crystal  space group  case  functional  remark  electron affinity (EA) [eV]  experimental value
hexagonal AgCuAl2O4(11-20) slab  P-6m2, #187  thickness t = 7.3 Å  DFT (PBE)  -  3.60  -
r-BN  R3m  sheet, 2 layers  vdW-DF-C09  doubtful  1.61  BN (cubic, F-43m): electron affinity = -0.3 eV
rhombohedral WSSe  R3m, #160  two-dimensional (2D) nanosheet, 3 monolayers  HSE06@PBE  doubtful  2.97  -
cubic HgTe(110) slab  F-43m, #216  thickness t = 11.5 Å  MS2  -  4.50  HgTe (F-43m): electron affinity = 5.5 eV
InSb3Te6  -  two-dimensional (2D) nanosheet  DFT (PBEsol)  doubtful  4.69  -
wurtzite BP(11-20) slab  P63mc, #186  thickness t = 8.0 Å  HSE06@PBE  -  4.21  -
Ge2Si  C2/c  (001) surface, 16.2 Å film, hydrogen-capped  HSE06@PBE  -  3.38  -
tetragonal WV2MoO10  P-4, #81  two-dimensional (2D) nanosheet, 2 monolayers  PBE+D3(BJ)  -  5.67  -